| formula | space group | system | theory | result |
|---|---|---|---|---|
| trigonal WSnS2Se2 | P-3m1, no. 164 | - | vdW-DF2 | density of states within about 0.2 eV of the Fermi energy 0.366 states/eV per atom; G_Hill 19.34 GPa; E_VRH 49.00 GPa; elastic stiffness constant C11 101.6 GPa; elastic stiffness constant C12 29.16 GPa; elastic stiffness constant C13 16.06 GPa |
| monoclinic NiBi2 | C2/m, no. 12 | uniaxially strained by +2.4% along [001] | HISS | density of states within about 0.2 eV of the Fermi energy 0.345 states/eV per atom; total energy per atom referenced to zero strain 2.616 meV atom⁻¹; longitudinal stress in uniaxial tension (+) or compression (−) 1.481 GPa |
| L12 ZrRh3 | - | biaxial ε∥ = +1.2%, (111) plane | r²SCAN | density of states within about 0.2 eV of the Fermi energy 0.831 states/eV per atom; average Fermi velocity 4.591 10⁵ m/s; total energy per atom referenced to zero strain 6.387 meV atom⁻¹; direction-averaged in-plane stress σip (positive for tension) 5.418 GPa |
| hexagonal HgScAu2Si2 | P-6m2, no. 187 | biaxial ε∥ = +3%, (0001) plane | r2SCAN+SOC | density of states within about 0.2 eV of the Fermi energy 0.301 states/eV per atom; total energy per atom referenced to zero strain 18.57 meV atom⁻¹; direction-averaged in-plane stress σip (positive for tension) 5.150 GPa |
| tetragonal BaPd2Ag4 | I4/mmm, no. 139 | - | WC | density of states within about 0.2 eV of the Fermi energy 0.341 states/eV per atom |
| trigonal Rh2In3 | P-3m1, no. 164 | uniaxially strained by -0.8% along [0001] | SCAN | density of states within about 0.2 eV of the Fermi energy 0.629 states/eV per atom |
| rhombohedral GeSi6C | R3m, no. 160 | 5 GPa | HSE | density of states within about 0.2 eV of the Fermi energy 0.019 states/eV per atom |
| cubic Co4Ti3Al | Im-3m, no. 229 | - | optB88-vdW | density of states within about 0.2 eV of the Fermi energy 0.925 states/eV per atom; spin polarization near the Fermi level 20.17 %; maximum site-projected spin moment 0.496 μB |